Simulation summary

compound	space group	case	method	remark	result
splitting of surface-bound cyclo[C(CH₂CO)CHCHCHCH] into the adsorbed fragments cyclo[C(CH₂)CHCHCHCH] and CO on iridium (100)	-	-	harmonic transition-state theory on rev-vdW-DF2	this method missed its lab check on barriers	log10 of the forward rate constant in s⁻¹ at 200 °C 6.0; log10 of the forward rate constant in s⁻¹ at 300 °C 7.5; log10 of the forward rate constant in s⁻¹ at 400 °C 8.5; 300 °C reverse rate constant per site at unit coverages, log10(k/s⁻¹) -2.9
gallium nitride GaN	-	Alᵢ, q = +1	HSE06	rough, as an atom is too loosely held to be harmonic	on-site force constant of Al along the softest direction 18.6 eV/Å²; intermediate principal value of the onsite force-constant tensor Φii of the aluminum atom 18.6 eV/Å²; on-site force constant of Al along the stiffest direction 24.4 eV/Å²
4H-SiC	P6₃mc	(Fᵢ–Be_Si) defect complex, 4H polytype, charge -1, on the Si site with 4 C at 1.89 to 1.90 Å, atom: Be with 1 F at 1.54 Å and 3 C at 1.80 to 1.87 Å, part of the defect	r²SCAN ΔSCF	such values missed their lab check, which had only other elements	ΔEB(Be 1s) relative to Be_Si (q = -2) 1.08 eV
GaSb	F-43m	recoiling Ga atom, bonded to 4 Sb, 144-atom cell at 0 K, kicked along [1 1 0.17], 28° from pointing at a bonded neighbour, on a line that passes 0.5 Å from the Ga atom 4.3 Å ahead	r²SCAN molecular dynamics	not checked against measurements; from the kinematics of one head-on collision with a free atom	E_min of H ions to transfer Ed (any surviving defect) 203 eV; E_min of He ions to transfer Ed (any surviving defect) 55.5 eV; E_min of B ions to transfer Ed (any surviving defect) 24.5 eV; E_min of F ions to transfer Ed (any surviving defect) 16.9 eV; E_min of Ar ions to transfer Ed (any surviving defect) 12.3 eV; E_min of As ions to transfer Ed (any surviving defect) 11.4 eV
three-pulse thermal ALD process for CoSi₂ with Co(CH₂CHCH₂)(CO)₃ first, SiCl₄ second and H₂ third on Co- and Si-co-terminated CoSi₂(110)	-	doses: 10 Pa for 2 s then 100 Pa for 10 s then 100 Pa for 10 s, with 5 s purges	a mean-field microkinetic model on r²SCAN+rVV10//rev-vdW-DF2 (worse than guessing on published processes)	this model missed its lab check; the model has no sink for the precursor's carbon, so any that stays limits growth; no growth of CoSi2; that may be false, as this functional puts deposition too far uphill	net growth per cycle (GPC) of Co at 100 °C 0.00 atoms/nm²; net growth per cycle (GPC) of Si at 100 °C 0.00 atoms/nm²; net growth per cycle (GPC) of Co at 200 °C 0.0059 atoms/nm²; net growth per cycle (GPC) of Si at 200 °C 0.0062 atoms/nm²
aminated monoclinic HfO2(001), with 3.8 bridging NH2 and 3.8 bridging OH per nm²	-	F atom (bonded to B, and to Hf of the surface) of intact adsorbed BF3, coverage 0.95 per nm²	HSE06 ΔSCF on r²SCAN+rVV10 geometries	not checked against measurements; the surface is metastable, as it has a lower form	EB(F 1s) − EB(F 1s, F bonded to B in BF₃ gas) -4.42 eV
Ge(110), with one H on each top Ge atom	-	etch step (*Ge)(*GeH)GeF2 + HF(g) + H2O(g) → (*GeH)GeF3 + *GeH + H2O(g) (HF breaking the Ge-Ge back bond, with H2O as the proton's relay; once the site has reacted with 1 HF), 1.36 nm² cell	HSE06-D3(BJ)//r²SCAN+rVV10	not checked against measurements; a better way to the gas may need less; other bonds change too	energy required to desorb the volatile reaction product 0.29 eV
SiO₂/Si₀.₅Ge₀.₅(001) system with the in-plane lattice parameter fixed to that of Si	-	interstitial H (charge +1; 8.3 Å into the Si0.5Ge0.5 from the interface; nearest its centre are H at 0.0 Å, Si at 1.6 Å and Ge at 1.7 Å) in a stack	PBEsol on HSE06 geometries	atoms' shifts narrowly missed their lab check; one small model of the interface; the alloy is an ordered stand-in	initial-state Si 2p XPS shift produced by the defect at a single atomic site 1.6 Å from its center 0.68 eV; initial-state Ge 2p XPS shift produced by the defect at a single atomic site 1.7 Å from its center 0.84 eV; initial-state Si 2p XPS shift produced by the defect at a single atomic site 2.9 Å from its center 0.28 eV; initial-state Ge 2p XPS shift produced by the defect at a single atomic site 3.0 Å from its center 0.36 eV; initial-state Si 2p XPS shift produced by the defect at a single atomic site 3.1 Å from its center 0.29 eV; initial-state Si 2p XPS shift produced by the defect at a single atomic site 3.2 Å from its center 0.33 eV
ZnO(0001) (wurtzite, hydroxylated, 5.6 bridging OH/nm²)	-	surface Zn atom (bonded to 3 O, and to O of the adsorbate; 1.2 Å below the adsorbate-free surface's top heavy atom) beside the adsorbed product of the step O-H* + AlMe2(OiPr) → O-AlMe(OiPr)* + CH4, θ = 0.92 nm⁻²	r²SCAN ΔSCF on r²SCAN+rVV10 geometries	its lab check passed, but had no case like this; the slab has an unscreened polarization field; the slab's own field lowers the top's lines by roughly 0.2 eV against the substrate's; the product may have lower forms	zinc 2p3/2 core-electron binding energy shift (ΔCEBE) from the same level in the substrate 0.45 eV; initial-state Zn 2p3/2 chemical shift referenced to the substrate signal 0.27 eV
gaseous Cr(CO)5(OH2)	-	name: aquapentacarbonylchromium	ωB97M-V//ωB97X-D3(BJ)	not checked against measurements	EA (adiabatic, anion made up of loosely associated fragments) 1.45 eV; VDE (anion optimizes to a loose complex of fragments) 2.57 eV
SiH₃Cl(ad) → SiH₃(ad) + Cl(ad) on RuSi(110) (CsCl prototype, Ru/Si-terminated) with CO precoverage 6.2 nm⁻²	-	supercell area of 0.97 nm²	harmonic transition-state theory on optB88-vdW//rev-vdW-DF2	the same calculation in rev-vdW-DF2 missed its lab check on clean surfaces' barriers	log10 of the reactive sticking probability at 300 °C, assuming no blocking by the layer -3.7
[Rh(NH₃)₃(H₂O)₃]³⁺(aq) + NH₃(aq) ⇌ [Rh(NH₃)₄(H₂O)₂]³⁺(aq) + H₂O	-	-	ωB97M-V/SMD//B3LYP-D4 with 12 explicit outer waters	this method missed its lab check; the method's mean absolute error on like measurements is 2.5 log units	binding constant expressed as log10 K at 25 °C 10.2; standard Gibbs free energy change for the reaction at 25 °C -58.0 kJ/mol
hexagonal La₂O₃	-	(V_La–Zr_La) defect complex, charge -2, atom: Zr with 5 O at 2.00 to 2.17 Å, part of the defect	r²SCAN	-	ground-state partial charge on zirconium from Bader analysis 2.53 e
Ni at the coincidence interface of Ru(0001) with Al-terminated α-Al2O3(0001)	-	most stable site, one solute atom per 0.76 nm², matched at 3:1 surface cells, rotated by 30°, Al2O3 strained by -1.6% and -1.6%	r²SCAN	an idealized interface, with no sites tried inside the Al2O3	shortest Ni–O interatomic distance involving the solute 2.47 Å; shortest Ni–Al interatomic distance involving the solute 2.49 Å; shortest Ni–Ru interatomic distance involving the solute 2.53 Å; Hirshfeld-partitioned magnetic moment of solute Ni 0.24 μB; V_Voronoi of the Ni solute 13.2 Å^3
decomposition of chemisorbed or physisorbed Hf(NH₂)F₂ to surface-bound Hf(NH)F₂ and H on Hf/N-terminated HfN(100)	-	-	rev-vdW-DF2	this method puts whole depositions too far uphill	reaction energy with each species adsorbed separately -0.22 eV
free-standing single-layer graphene	-	recoil ejection of C from the surface, kick 25° from the outward normal at a random open azimuth to the outermost C, which has 3 C–C bonds to the surface, 3.91 nm² cell at 0 K	r²SCAN	this method missed its lab check on differences between elements' cohesive energies	unrelaxed removal energy of neutral C (all atoms fixed) 15.37 eV